HSE run on zinc-blende AlP [F-43m], La on Al's site, neutral (remark: from a small supercell, whose images affect the defect strongly) finished: d(La–P) for the 4 closest P atoms = 2.75 Å, La–P stretching force constant for the 4 nearest P neighbors = 7.3 eV/Å²